orthorhombic Ti3NiPd2Ge3 [Amm2], +1.5% [100] uniaxial strain by r²SCAN+SOC => volume 15 Å³ per atom
rhombohedral Ir3Sn2Pb [R32] by PET-OMat-S (machine-learned potential) (remark: without LO-TO splitting) => top optical phonon 181 cm⁻¹
rhombohedral ordered ZnSe0.5Te0.5 [R3m] by r2SCAN => lattice constant a 4.170 Å, lattice constant c 20.41 Å, density 5.468 g/cm³, mean distance to the nearest neighbour 2.504 Å, shortest distance from Te to its first shell of neighbours 2.595 Å, longest distance from Te to its first shell of neighbours 2.642 Å
Sn3SeS5 [P3m1], +0.75% biaxial strain in the (0001) plane by rVV10 (remark: without LO-TO splitting) => top optical phonon 318 cm⁻¹
CsPdBr3 [C2/m] by PET-OMat-S (machine-learned potential) (remark: without LO-TO splitting) => top optical phonon 249 cm⁻¹
monoclinic Sn2SSeTe2 [C2] by PBEsol => energy of formation -0.2 eV per atom
orthorhombic MnCo [Pmma], pressure: 4 GPa by MEAM (force field) (remark: without LO-TO splitting) => top optical phonon 267 cm⁻¹
Y2InGa [Amm2] by r2SCAN => electron-phonon coupling constant λ 0.408, electrons' mean free path at 300 K 3.943 nm